We ran r2SCAN+rVV10 on Cs2AgHg2Br8 (space group C2/m) and found that its ⟨q_Bader⟩(Cs) is 0.84 e, its ⟨q_Bader⟩(Ag) is 0.60 e, its ⟨q_Bader⟩(Hg) is 0.71 e and its ⟨q_Bader⟩(Br) is -0.46 e.

When VRh5Zn2 (space group I4/mmm) is calculated with DFT (r2SCAN), the G is 112 GPa, the E is 289 GPa, the Poisson coefficient is 0.29, the ρ is 10.8 g/cm^3, the hydrostatic bulk modulus is 228 GPa and the AU is 0.83.

We ran DFT (r2SCAN) on Sc5Ni4Zn (space group P4/mmm) and found that its interband contribution to ε2 at 0.5 eV is 29, its interband contribution to ε2 at 0.75 eV is 22, its interband contribution to ε2 at 1 eV is 14, its interband contribution to ε2 at 1.25 eV is 9.1, its interband contribution to ε2 at 1.5 eV is 6.6 and its interband contribution to ε2 at 2 eV is 6.7.

When SrMgBi2 (space group I4/mmm) is calculated with r2SCAN+rVV10, the 6s-projected electron count per Bi site in the occupied bands is 1.8, the bismuth 6s band centre (filled states only, Fermi level at zero) is -10.81 eV, the 6p-projected electron count per Bi site in the occupied bands is 4.3 and the bismuth 6p band centre (filled states only, Fermi level at zero) is -2.29 eV.

We ran DFT (r2SCAN) on Cu3Al (space group R-3m) and found that its R(450 nm) is 42 %, its R(550 nm) is 49 %, its R(633 nm) is 77 % and its R(650 nm) is 81 %.

When ScRh4 (space group I4/m) is calculated with DFT (r2SCAN), the R(450 nm) is 72 %, the R(550 nm) is 69 %, the R(633 nm) is 71 % and the R(650 nm) is 71 %.

When BaCu4SbP2 (space group P4/mmm) is calculated with DFT (r2SCAN), the electric field gradient (EFG) Vzz at phosphorus nuclei is 1.95 ×10²¹ V/m² and the (Vxx − Vyy)/Vzz at the P site is 0.00.

We ran r2SCAN+U on Ca2TiTaO6 (space group C2/m) and found that its avg. spin mag. moment per Ti (own + induced) is 1 Bohr magnetons.

When CaGa2Al (space group Pnma) is calculated with DFT (r2SCAN), the interband contribution to ε2 at 3 eV is 23 and the interband contribution to ε2 at 5 eV is 6.9.

We ran r2SCAN+rVV10 on C9H16O5S (space group P2_1) and found that its G is 7.9 GPa, its E is 20.1 GPa, its Poisson coefficient is 0.28, its ρ is 1.53 g/cm^3, its hydrostatic bulk modulus is 14.6 GPa and its AU is 0.74.

When CrFeAlB2 (space group Amm2) is calculated with DFT (r2SCAN), the ⟨V_Bader⟩(Cr) is 10.6 Å³, the ⟨V_Bader⟩(Fe) is 11.5 Å³, the ⟨V_Bader⟩(Al) is 6.5 Å³ and the ⟨V_Bader⟩(B) is 8.7 Å³.

When V5Pd (space group Cmmm) is calculated with DFT (r2SCAN), the electric field gradient (EFG) Vzz at palladium nuclei is 8.63 ×10²¹ V/m², the (Vxx − Vyy)/Vzz at the Pd site is 0.42, the magnitude of CQ(Pd) is 138 MHz and the Pd NQR frequency ν_NQR (highest line) is 40.0 MHz.

We ran DFT (r2SCAN) on LuZrSb (space group I4/mmm) and found that its interband contribution to ε2 at 3 eV is 13 and its interband contribution to ε2 at 5 eV is 11.

When 121Sb Mössbauer spectroscopy of Sb3Te (space group Pmm2) is calculated with r2SCAN+rVV10, the ⟨δ⟩ relative to InSb is -3.26 mm/s.

When AgInMo2O8 (space group C2) is calculated with DFT (r2SCAN), the total magnetic moment per atom is 0.0 μB/atom.

When MnInCrS4 (space group Imma) is calculated with DFT (r2SCAN), the E(VB) − E(VB−1) in the spin channel of the valence-band maximum is 0.01 eV.